The (010) surface of Cd2OS (Cm) (5.8 Å film) was studied in LDA, where its ionization energy equals 5.89 eV. Within PBEsol, a CsBeCl₃(110) slab (C2/m) (14.0 Å thick film) is found to have an ionization energy of 6.52 eV. A neutral chlorine vacancy (V_Cl) in a sheet of AsSeCl (supercell of 36 atoms) was studied in PBEsol+D3(BJ) (remark: doubtful), where its ionization energy equals 4.64 eV. Within HSE06, a NaLiTa₂S₄(11-20) slab (P-3m1) (8.3 Å thick film) is found to have an ionization energy of 3.87 eV. Within LDA, an AuGaSe₂(100) slab (Pna2₁) (10.1 Å thick film) is found to have an ionization energy of 5.59 eV. a NaAg₂Cl₃(100) slab (I4/mmm) (5.8 Å thick film) was studied in AM05, where its ionization energy equals 5.02 eV. Within r²SCAN, a SrS₃(100) slab (P-42₁m) (13.3 Å thick film) is found to have an ionization energy of 5.46 eV. The (11-20) surface of BaMoF6 (R-3m) (3.7 Å film) was studied in HSE06, where its ionization energy equals 6.58 eV. a Sr₂CoWO₆(100) slab (I4/m) (5.5 Å thick film) was studied in r2SCAN+rVV10 (remark: not the ground state), where its ionization energy equals 4.97 eV. a wurtzite AlAs(11-20) slab (P6₃mc) (6.0 Å thick film) was studied in PBEsol, where its ionization energy equals 5.46 eV. Measurements on AlAs (F-43m) find an ionisation energy of 6 eV. Within LDA, a sheet of Be2H3BO5 (P1) (1 layer) (remark: doubtful) is found to have an ionization energy of 4.59 eV. Within WC, a CaAg₂S₂(10-11) slab (P-3m1) (9.5 Å thick film) is found to have an ionization energy of 4.71 eV. a BaMgBiH(11-20) slab (P3m1) (12.0 Å thick film) was studied in MS-PBEl, where its ionization energy equals 4.07 eV. a SrSnS₂(100) slab (P2₁/m) (8.4 Å thick film) was studied in HSE06, where its ionization energy equals 4.86 eV. a RbHgTlCl₆(11-20) slab (P312) (10.2 Å thick film) was studied in PBEsol, where its ionization energy equals 7.33 eV. Within HISS, a SrTe₃(100) slab (P-42₁m) (3.9 Å thick film) is found to have an ionization energy of 5.20 eV. Within r2SCAN+D3(BJ), a 2D sheet of Hf₃PtSe₈ (C2/m) (1 layer thick) is found to have an ionization energy of 5.66 eV. a SrCu₂SiS₄(100) slab (I-42m) (6.1 Å thick film) was studied in HSE06, where its ionization energy equals 5.71 eV. Within r²SCAN, a monoclinic La₂CoMnO₆(010) slab (10.8 Å thick film) is found to have an ionization energy of 4.86 eV. The (100) surface of In3Ga2P5 (I-4m2) (8.0 Å film) was studied in r²SCAN, where its ionization energy equals 5.41 eV. a MgAg₂GeSe₄(100) slab (I-4) (5.9 Å thick film) was studied in r²SCAN, where its ionization energy equals 5.90 eV. The (110) surface of K3BP2 (C2/c) (12.3 Å film) was studied in r²SCAN, where its ionization energy equals 2.93 eV. Within vdW-DF-C09, a MgPb₄Se₅(100) slab (C2/m) (12.2 Å thick film) is found to have an ionization energy of 4.40 eV. Within r2SCAN+rVV10, the (110) surface of Ag2Sn3Se8 (C2/m) (13.0 Å film) is found to have an ionization energy of 5.41 eV. The (010) surface of FeSeS (P21/c) (8.3 Å film) was studied in TASK, where its ionization energy equals 4.65 eV. Within HSE06, a Tl₂Se₃(010) slab (C2/c) (12.6 Å thick film) is found to have an ionization energy of 4.96 eV. Within vdW-DF, a sheet of ScTaS4 (P2/m) (3 layers) is found to have an ionization energy of 6.25 eV. a KScSe₂(11-20) slab (R3m) (5.9 Å thick film) was studied in HSE06, where its ionization energy equals 4.80 eV. a PbB₂Se₄(100) slab (I422) (14.8 Å thick film) was studied in r²SCAN, where its ionization energy equals 5.76 eV. Within AM05, a Sr₂OsH₆(110) slab (Fm-3m) (10.7 Å thick film) is found to have an ionization energy of 3.39 eV. a GaBNP(11-20) slab (P3m1) (9.5 Å thick film) was studied in LDA, where its ionization energy equals 5.30 eV. a Sn₃Se₄(110) slab (C2/m) (11.5 Å thick film) was studied in MS-B86bl, where its ionization energy equals 4.73 eV.